First-principles data

1. amorphous InGaZnO4, O atom (bonded to 2 In and 1 Ga at 1.85 to 2.13 Å), defect-free, quenched sample 5: HSE06 on r2SCAN geometries (remark: such values missed their lab check; a learned potential made the glass) C_Q (e²qQ/h) of ¹⁷O 5.27 MHz
2. amorphous Si$_{3}$N$_{4}$ capped with amorphous Al$_{2}$O$_{3}$, Al atom (bonded to 5 O at 1.80 to 1.91 Å; 5.3 Å into the amorphous Al2O3 from the interface) in a stack: HSE06 (remark: one small model of the interface) ground-state IAO charge of Al 1.33 e
3. reaction of [In(H$_{2}$O)$_{6}$]³⁺ with C$_{7}$H$_{5}$O$_{2}$⁻ in water to give [In(C$_{7}$H$_{5}$O$_{2}$)(H$_{2}$O)$_{5}$]²⁺ and H$_{2}$O, ligand, in any protonation state: benzoate: ωB97M-V/SMD//B3LYP-D4 with 12 explicit outer waters (remark: this method missed its lab check; the method's mean absolute error on like measurements is 1.8 log units) base-10 logarithm of the binding constant K at 25 °C 5.3, standard reaction Gibbs energy at 25 °C -30.3 kJ/mol
4. one K atom on free-standing pristine monolayer 1T-PtSe2: HSE06+rVV10 on r2SCAN+rVV10 geometries (remark: the same calculation in r2SCAN+rVV10 missed its lab check; may not be converged) saddle-point energy for passing through, measured from the free-atom limit 2.96 eV
5. RuSi in Pm-3m, free-standing 0.48 nm diameter [110] nanowire, 6 atoms per repeat, as Ru3Si3, 300 K, current along the wire: PBEsol + non-self-consistent spin-orbit coupling on rescaled r2SCAN geometries (remark: not checked against measurements) ballistic-limit conductance (chemical potential shift Δμ = -0.2 eV) 2.65 G₀, ballistic-limit conductance (chemical potential shift Δμ = -0.1 eV) 1.81 G₀, ballistic-limit conductance (chemical potential shift Δμ = +0.1 eV) 1.00 G₀, ballistic-limit conductance (chemical potential shift Δμ = +0.2 eV) 1.34 G₀
6. LiCu2Si in Fm-3m, averaged over orientations, single crystal with fully diffuse surfaces: RPBE + a Boltzmann size-effect model (remark: not checked against measurements; its bulk resistivity comes from a calculation that missed its lab check) square-wire resistivity at 295 K and 5 nm linewidth 24.1 micro-ohm cm, square-wire resistivity at 295 K and 10 nm linewidth 15.1 micro-ohm cm, square-wire resistivity at 295 K and 20 nm linewidth 10.4 micro-ohm cm, square-wire resistivity at 295 K and 50 nm linewidth 7.62 micro-ohm cm
7. reaction TiI4(g) + 3/5 [AlI3]2(g) + 7/2 H2(g) → TiAl(s) + 1/5 AlI3(g) + 7 HI(g): CCSD(T) with measured sublimation enthalpies and rev-vdW-DF2's formation energy of the solid reaction enthalpy at 298 K 6.67 eV
8. amorphous mixed oxide of indium, gallium and zinc in the atomic proportions 4:1:1, O atom (bonded to 1 In, 1 Ga and 1 Zn; 2.84 Å from the defect) at an O vacancy (charge +2; the missing O was bonded to 1 In, 1 Ga and 2 Zn; nearest metals In at 2.3 Å, Zn at 2.4 Å, Zn at 2.5 Å, Ga at 3.1 Å and Zn at 3.2 Å): r2SCAN (remark: not checked against measurements; a learned potential made the glass; includes a lasting rearrangement of the glass; without the cell's charged background, about 0.2 eV higher per unit of positive charge; with the core hole its sign may differ) initial-state O 1s core-level binding energy shift relative to the O average in the defect-free film -0.18 eV, defect-induced initial-state shift in the O 1s binding energy of the same atom -0.33 eV
9. surface reaction CH$_{2}$C(O)CHCHCHCH(ads) + O(ads) → CHCHCHCHC(CH)O(ads) + OH(ads) on Ir(211): RPBE//rev-vdW-DF2 (remark: a much lower path may exist) activation energy relative to the separately adsorbed reactants 2.02 eV
10. clean (111) surface of rhodium, surface Rh atom (bonded to 9 Rh, and to O of the adsorbate; 0.1 Å above the adsorbate-free surface's top heavy atom; one of 2 alike) beside intact adsorbed acetone, coverage 1.01 per nm²: PBEsol ΔSCF on r2SCAN+rVV10 geometries Rh 3d5/2 core-level binding energy relative to E$_{F}$ (calibrated against one experimental peak) 306.97 eV, E$_{B}$(Rh 3d5/2) − E$_{B}$(substrate Rh 3d5/2) -0.24 eV
11. a free-standing (010) film of 2 cation layers cut from polar orthorhombic (Pca21) HfO2, polar axis c, with 2 H2O taken up on each face per 26 Å² cell: r2SCAN+rVV10 (remark: the same calculation in HSE06 missed its lab check; sensitive to the arrangement of H; the k-mesh can miss a band edge) mean bulk-based ionization potential (IP) of the top and bottom surfaces 7.04 eV
12. diamond cubic Si in Fd-3m, Al on Si's site next to Al on Si's site, in its lowest form at each charge: DD-r2SCAN lowest principal value of the defect elastic dipole, q = -1, Fermi energy at the valence-band maximum (expansion positive) 2.1 eV, second-largest principal value of the elastic dipole tensor P$_{ij}$ at q = -1 with the Fermi level at the valence band edge (positive sign for expansion) 9.3 eV, largest eigenvalue of the defect force-dipole tensor at charge -1, with the Fermi level at the valence band edge (positive when the defect expands the lattice) 9.3 eV
13. gadolinium- and scandium-doped Pca2_1 HfO$_{2}$ with the two dopants on 6.25% and 6.25% of the cation sites respectively and 3.12% of the O sites vacant for charge compensation, stress-free, one quasi-random Hf28Gd2Sc2O62 cell, single domain, axis 1 the long one and 3 along the polarization as counted from fluorite: LDA (remark: not checked against measurements) stiffness tensor element c$_{44}$ 81 GPa, stiffness tensor element c$_{55}$ 81 GPa, stiffness tensor element c$_{66}$ 113 GPa
14. amorphous Ga$_{2}$O$_{3}$ (a-Ga$_{2}$O$_{3}$), Ga atom (bonded to 5 O at 1.89 to 2.04 Å) (the lower in coupling of 2 such), defect-free, quenched sample 3: HSE06 on r2SCAN geometries (remark: such values missed their lab check; a learned potential made the glass) ⁷¹Ga quadrupolar coupling constant C_Q 17.4 MHz
15. Al_Hf in the TiN(001)/m-HfO$_{2}$(010)/TiN(001) stack, 10.7 Å from the electrode's outer plane at interface 1, in the monoclinic HfO2, at a site bonded to 7 O, 9.4×10¹³ per cm²: LAK (remark: one site in one model; not checked against measurements) E$_{f}$(E$_{F}$ = electrode Fermi level) vs. fcc Al and hcp Hf 1.55 eV
16. reaction Al(SiH$_{3}$)Cl(g) + e⁻ → AlCl⁺(g) + SiH$_{3}$⁻(g) + e⁻: PBE0-D3(BJ)//ωB97X-D3(BJ) (remark: not checked against measurements) thermochemical threshold at 0 K 8.98 eV
17. 3C-SiC (F-43m) at a substitutional Al doping level of 4.5×10²⁰/cm³ (0.926% of C sites), periodic array of neutral dopants, at the undoped r2SCAN lattice, no spin-orbit coupling: LAK on r2SCAN geometries (remark: not checked against measurements) doping-induced shift of the lowest level of the split conduction band edge (minority spin) -0.043 eV, spectral weight of the lowest level of the split conduction band edge (minority spin) 32 %, doping-induced shift of the second-lowest level of the split conduction band edge (minority spin) 0.024 eV, 2nd-lowest E$_{c}$ sublevel spectral weight (minority spin) 66 %
18. amorphous Al2O3 with 7.2 OH per nm², reaction [C3H7O]* + Mo(CO)6 → [C3H7O]Mo(CO)5* + CO at a full inhibitor layer of isopropanol (bound by iPrOH + OH* → C3H7O* + H2O; 3.6 per nm²), 1.11 nm² cell, gas at 10 Pa: transition-state theory on ωB97M-V//r2SCAN+rVV10 (remark: not checked against measurements; one patch of a glass that a learned potential made; the slab has a lower form; with estimated vibrations) Arrhenius activation energy of the reaction from the adsorbed state at 250 °C 1.60 eV, base-10 logarithm of the unimolecular rate constant from the adsorbed state in s⁻¹ at 250 °C -3.1, decadic logarithm of the reverse reaction rate constant, k in s⁻¹, at 250 °C 10.4, log10 of the reaction probability per surface collision at 250 °C -15.1
19. gaseous GaH3(PMe3), name: trihydrido(trimethylphosphine)gallium: r2SCAN-D4//ωB97X-D3(BJ) (remark: not checked against measurements) ionisation energy (vertical) 9.09 eV, adiabatic ionisation energy (cation relaxes to weakly associated fragments) 7.49 eV
20. ordered In$_{0.125}$Al$_{0.875}$N in Cm, monoclinic, $\mathrm{Br_{N}}$, an ordered alloy, on the 2a site with 4 Al neighbours at a mean 1.94 Å: r2SCAN (remark: this charge state isn't settled) closest bromine–aluminum distance, charge state +1 2.41 Å, Br off-site displacement, q = +1 0.10 Å
21. α-quartz silica in P3$_{2}$21, trigonal, $\mathrm{Hf_{Si}}$-$\mathrm{Va_{O}}$ associate, charge -1, spin 1/2, about C1 symmetry, nucleus: O with 2 Si at 1.60 to 1.62 Å, 3.58 Å from the atom with the most spin: r2SCAN on HSE06 geometries (remark: a lower, rearranged state exists) ¹⁷O quadrupolar coupling constant C$_{Q}$ -5.23 MHz, ∫(ρ↑ − ρ↓) dV over the atom's Voronoi cell 0.032 electrons
22. gas-phase dissociation Ir(MeCp)(C2H4) → Ir(C2H4) + MeCp: ωB97M-V//ωB97X-D3(BJ) (remark: not checked against measurements) dissociation energy at 0 K 3.89 eV
23. WO$_{3}$ (tungsten trioxide) in P2$_{1}$/c, monoclinic, $\mathrm{Zn_{i}}$, with the pure elements as reservoirs: r2SCAN with HSE06 band edges (remark: a lower state may be missing; not checked against measurements) formation energy with the Fermi level at midgap -2.96 eV, ground-state defect charge for E$_{F}$ − E$_{V}$ = E$_{g}$/2 2 e
24. a shorted capacitor of tetragonal (P4mm) PbTiO3 (001) between Pt(001) electrodes, 21 cation planes thick, ending in PbO, fcc Pt strained to fit the film, abrupt single-domain model: PBEsol on r2SCAN+rVV10 geometries (remark: not checked against measurements) electric field in the film perpendicular to the interfaces (positive in the polarisation direction) -0.7 MV/cm